First-principles data

crystal  symmetry  method  computed band-gap energy [eV]  experiment
SrTaO2N  Ima2  HSE06  1.86  SrTaO2N (I4/mcm): band gap 2.1 eV
Te11Cl2  C2  r2SCAN+D3  0.71  -
NiZr2S4  Cm  DD-r2SCANH with spin-orbit coupling  0.46  -
SrPt2Al2  P4/nmm  r2SCAN  0.00  -
RbAlC4  P6_222  DD-r2SCANH with spin-orbit coupling  7.29  -
Y12Ni4Cu3  Immm  r2SCAN  0.00  -
NaTl4O2Br  C2/c  HSE06  1.20  -
Sr3Yb2F10  I4/mmm  HSE06  2.12  -
Ba8Bi4H2O  I4/mmm  HSE06  1.04  -
FeTaO4  P2/c  HSE06  4.04  -
Mg2P2O7·3H2O  P1  HSE06  7.36  -
NaLiCl2  I4_1/amd  r2SCAN0  8.19  -